Calculated properties

[PBEsol] cubic double perovskite OsCaBa2O6, ε_biax = +1% in the (111) plane, all other strains zero (remark: not the ground state): mean nearest-neighbour (NN) spacing = 2.165 Å, shortest Ba–neighbor distance in the first coordination shell = 2.942 Å, maximum first-shell bond length around barium = 2.977 Å
[PBE+D3(BJ)] Ru2Cl5Br [Amm2, No. 38], ε_biax = +3% in the (001) plane, all other strains zero: mean nearest-neighbour (NN) spacing = 2.382 Å, shortest Br–neighbor distance in the first coordination shell = 2.489 Å, maximum first-shell bond length around bromine = 2.489 Å
[PBE] VGe2As, atomically thin sheet, in-plane strain: -0.5%, biaxial: mean nearest-neighbour (NN) spacing = 2.504 Å, thickness between the outermost atoms = 4.123 Å, shortest As–neighbor distance in the first coordination shell = 2.447 Å, maximum first-shell bond length around arsenic = 2.712 Å
[PBEsol] LuLaCO [R3m, No. 160], +3% uniaxial deformation along [0001], cell otherwise fixed: mean nearest-neighbour (NN) spacing = 2.449 Å, shortest C–neighbor distance in the first coordination shell = 2.494 Å, maximum first-shell bond length around carbon = 2.514 Å
[PBE] MgCd3Zn2O6 (magnesium cadmium zinc oxide) [P3m1, No. 156], +3.38% [11-20]/[1-100] shear strain: mean nearest-neighbour (NN) spacing = 2.059 Å, shortest Cd–neighbor distance in the first coordination shell = 2.181 Å, maximum first-shell bond length around cadmium = 2.240 Å
[PBE] intermetallic CoNi2Fe2 [I4/mmm, No. 139], keeping the CoNi2Al2 lattice: mean nearest-neighbour (NN) spacing = 2.446 Å, average Fe-site bond length (8 nearest neighbors) = 2.460 Å
[PBEsol] PdNiGe2 (palladium nickel germanide) [Pmn21, No. 31], +4.5% uniaxial deformation along [001], cell otherwise fixed: mean nearest-neighbour (NN) spacing = 2.437 Å, shortest Ni–neighbor distance in the first coordination shell = 2.451 Å, maximum first-shell bond length around nickel = 2.971 Å
[PBEsol] BaPbNb2O6 (barium lead niobium oxide) [P4/mmm, No. 123], keeping the BaPbTi2O6 lattice: mean nearest-neighbour (NN) spacing = 2.135 Å, average Nb-site bond length (6 nearest neighbors) = 1.973 Å
[PBEsol] Mo2S3Se, atomically thin sheet, in-plane strain: +1%, biaxial: mean nearest-neighbour (NN) spacing = 2.416 Å, thickness between the outermost atoms = 3.250 Å, shortest Se–neighbor distance in the first coordination shell = 2.520 Å, maximum first-shell bond length around selenium = 2.523 Å
[LDA] Sn5GeSi4 [Imm2, No. 44], ε_biax = -3% in the (001) plane, all other strains zero: mean nearest-neighbour (NN) spacing = 2.474 Å, shortest Sn–neighbor distance in the first coordination shell = 2.523 Å, maximum first-shell bond length around tin = 2.733 Å
[PBE] hafnium nitride bromide (HfNBr), atomically thin sheet: mean nearest-neighbour (NN) spacing = 2.347 Å, thickness between the outermost atoms = 5.909 Å, cell length a = 3.584 Å, cell parameter along the b axis = 4.150 Å, average Hf-site bond length (4 nearest neighbors) = 2.145 Å
[PBE] MoGe (molybdenum germanide) [P6/mmm, No. 191]: mean nearest-neighbour (NN) spacing = 2.676 Å, cell length a = 5.407 Å, lattice constant c = 4.334 Å, average Mo-site bond length (10 nearest neighbors) = 2.690 Å
[PBE] Ti3VO8 [Cm], -1.5% biaxial strain in the (001) plane, other dimensions held: mean nearest-neighbour (NN) spacing = 1.832 Å, shortest V–neighbor distance in the first coordination shell = 1.666 Å, maximum first-shell bond length around vanadium = 1.666 Å
[PBE+D3(BJ)] Mn2Sb2Te5 [P-3m1, No. 164], +1.5% uniaxial deformation along [11-20], cell otherwise fixed: mean nearest-neighbour (NN) spacing = 2.899 Å, shortest Te–neighbor distance in the first coordination shell = 2.839 Å, maximum first-shell bond length around tellurium = 3.178 Å
[rev-vdW-DF2] Ti2Sn2SSe7 [P3m1, No. 156], +2.4% uniaxial deformation along [11-20], cell otherwise fixed: mean nearest-neighbour (NN) spacing = 2.618 Å, shortest Sn–neighbor distance in the first coordination shell = 2.698 Å, maximum first-shell bond length around tin = 2.718 Å
[PBEsol] In2PAs [I-42d, No. 122], ε_biax = +2.4% in the (100) plane, all other strains zero: mean nearest-neighbour (NN) spacing = 2.613 Å, shortest P–neighbor distance in the first coordination shell = 2.593 Å, maximum first-shell bond length around phosphorus = 2.594 Å
[PBE] intermetallic Al2MnNi [P4/mmm, No. 123], ε_biax = -4.5% in the (100) plane, all other strains zero: mean nearest-neighbour (NN) spacing = 2.451 Å, shortest Mn–neighbor distance in the first coordination shell = 2.508 Å, maximum first-shell bond length around manganese = 2.801 Å
[PBE] GdLaO2Se [P3m1, No. 156], keeping the LaGdO2S lattice: mean nearest-neighbour (NN) spacing = 2.448 Å, average Se-site bond length (12 nearest neighbors) = 3.218 Å
[r²SCAN] NbMoS3 (niobium molybdenum sulfide) [P21/m, No. 11], +0.75% [001]/[010] shear strain: mean nearest-neighbour (NN) spacing = 2.421 Å, shortest S–neighbor distance in the first coordination shell = 2.331 Å, maximum first-shell bond length around sulfur = 2.793 Å
[LDA] Cu3Ba2O4Cl2 [I4/mmm, No. 139], +1.5% [001]/[100] shear strain: mean nearest-neighbour (NN) spacing = 2.254 Å, shortest O–neighbor distance in the first coordination shell = 1.868 Å, maximum first-shell bond length around oxygen = 1.913 Å
[PBE] CaF2-type Ga2Pt, ε_biax = +1.6% in the (001) plane, all other strains zero: mean nearest-neighbour (NN) spacing = 2.630 Å, shortest Pt–neighbor distance in the first coordination shell = 2.630 Å, maximum first-shell bond length around platinum = 2.630 Å
[r²SCAN] RuIr3O8 (ruthenium iridium oxide) [C2/m, No. 12], +4.5% [001]/[100] shear strain: mean nearest-neighbour (NN) spacing = 1.959 Å, shortest Ir–neighbor distance in the first coordination shell = 1.929 Å, maximum first-shell bond length around iridium = 2.023 Å
[PBE] Ta2O5 [Cmmm], +2% uniaxial strain along [010], other dimensions held: mean nearest-neighbour (NN) spacing = 1.958 Å, shortest Ta–neighbor distance in the first coordination shell = 1.933 Å, maximum first-shell bond length around tantalum = 2.280 Å
[r²SCAN] Rb2PtC2 (rubidium platinum carbide) [P-3m1, No. 164], keeping the Cs2PtC2 lattice: mean nearest-neighbour (NN) spacing = 2.235 Å, average Rb-site bond length (9 nearest neighbors) = 3.556 Å
[PBE] PbSnO3 [R3c] (remark: doubtful: the cells may differ in a second way, such as a distortion that only some of them made, so their differences needn't come from the stated change): mean nearest-neighbour (NN) spacing = 2.181 Å
[PBE+D3(BJ)] TaWMo2Se8 (tantalum tungsten molybdenum selenide) [P-6m2, No. 187], ε_biax = -2.4% in the (0001) plane, all other strains zero: mean nearest-neighbour (NN) spacing = 2.531 Å, shortest Mo–neighbor distance in the first coordination shell = 2.518 Å, maximum first-shell bond length around molybdenum = 2.519 Å
[PBE] Ti2HfCN2 [P3m1], +2% biaxial strain in the (0001) plane, other dimensions held: mean nearest-neighbour (NN) spacing = 2.203 Å, shortest C–neighbor distance in the first coordination shell = 2.208 Å, maximum first-shell bond length around carbon = 2.262 Å
[PBEsol] Nb6AlAs [Pm-3], on the lattice of Nb6AlSb: mean nearest-neighbour (NN) spacing = 2.659 Å, average As-site bond length (12 nearest neighbors) = 2.898 Å
[PBE] CoZr3Ni2Si3 (cobalt zirconium nickel silicide) [P3m1, No. 156], ε_biax = -3% in the (0001) plane, all other strains zero: mean nearest-neighbour (NN) spacing = 2.418 Å, shortest Si–neighbor distance in the first coordination shell = 2.352 Å, maximum first-shell bond length around silicon = 2.853 Å
[PBEsol] intermetallic MoFeIn [I4mm, No. 107], keeping the MoFeAl lattice: mean nearest-neighbour (NN) spacing = 2.464 Å, average In-site bond length (13 nearest neighbors) = 2.732 Å
[PBE+D3(BJ)] HfSSe [P3m1, No. 156], +1.5% [0001]/[1-100] shear strain: mean nearest-neighbour (NN) spacing = 2.578 Å, shortest Hf–neighbor distance in the first coordination shell = 2.534 Å, maximum first-shell bond length around hafnium = 2.670 Å
[PBEsol] PdPtTe2Se2 [P2/m], on the lattice of PdNiTe2Se2: mean nearest-neighbour (NN) spacing = 2.550 Å, average Pt-site bond length (6 nearest neighbors) = 2.547 Å